First-principles data

Task: estimate the r²SCAN result for a neutral missing Ge atom (V<sub>Ge</sub>) in Cu<sub>9</sub>Zn<sub>2</sub>Ge (P4/mmm) (48-atom cell).
Answer: density of states within about 0.4 eV of the Fermi level 0.288 states/eV per atom

Task: estimate the HISS result for Sr incorporated on the Y sublattice (Sr<sub>Y</sub>) (next to 6 Ag and 4 Au) in Y<sub>2</sub>AuAg<sub>3</sub> (P4mm) (1 in 8).
Answer: density of states within about 0.4 eV of the Fermi level 0.298 states/eV per atom

Task: estimate the v2-sregTM result for a neutral missing Au atom (V<sub>Au</sub>) in La<sub>5</sub>Ru<sub>2</sub>Au (Fmmm) (32-atom cell).
Answer: density of states within about 0.4 eV of the Fermi level 0.955 states/eV per atom

Q: What does HSEsol give for Bi incorporated on the Sc sublattice (Bi<sub>Sc</sub>) (next to 3 Si and 3 Te) in Sc<sub>8</sub>Si<sub>3</sub>Te<sub>4</sub>Se (R-3m) (1 in 16)?
A: The density of states within about 0.4 eV of the Fermi level is 0.255 states/eV per atom.

Task: estimate the DFT-LDA result for Cl incorporated on the B sublattice (Cl<sub>B</sub>) in BaIr<sub>2</sub>B<sub>2</sub> (I4/mmm) (1 in 10).
Answer: density of states within about 0.4 eV of the Fermi level 0.308 states/eV per atom

Q: What does rMS-RPBEl give for HfZrMnFe (F-43m)?
A: The density of states within about 0.4 eV of the Fermi level is 0.863 states/eV per atom and the largest spin moment on one atom is 0.000 μB.

Q: What does r2SCAN-L give for Au<sub>8</sub>Ag<sub>3</sub>Ga<sub>2</sub> (Cmmm)?
A: The density of states within about 0.4 eV of the Fermi level is 0.313 states/eV per atom.

Q: What does r²SCAN give for a neutral Nb vacancy in NbAlC (P4/nmm) (48-atom cell)?
A: The density of states within about 0.4 eV of the Fermi level is 0.420 states/eV per atom.

Q: What does HSE give for Y4SnSbSe2 (P2/m)?
A: The density of states within about 0.4 eV of the Fermi level is 0.242 states/eV per atom, the shear modulus (Hill average) is 41.89 GPa, the Young's modulus (Hill average) is 103.8 GPa, the Poisson's ratio (Hill average) is 0.239, the longitudinal speed of sound in a polycrystal is 4.589 km/s and the transverse speed of sound in a polycrystal is 2.686 km/s.

Q: What does r2SCAN+rVV10 give for a neutral missing Ba atom (Va<sub>Ba</sub>) in Ba<sub>2</sub>V<sub>5</sub>O<sub>9</sub> (P4/mmm) (32-atom cell)?
A: The density of states within about 0.4 eV of the Fermi level is 0.356 states/eV per atom.

Task: estimate the GGA-PBEsol result for Zn incorporated on the Pt sublattice (Zn<sub>Pt</sub>) in diplatinum silicide (Pt<sub>2</sub>Si) (I4/mmm) (12.5% Zn).
Answer: density of states within about 0.4 eV of the Fermi level 0.333 states/eV per atom

Task: estimate the optB88-vdW result for Ta<sub>5</sub>NbIn<sub>2</sub> (I4/mmm).
Answer: density of states within about 0.4 eV of the Fermi level 0.591 states/eV per atom and energy of mixing from Ta3In and Nb3In in the P4/mmm structure 8.394 meV/atom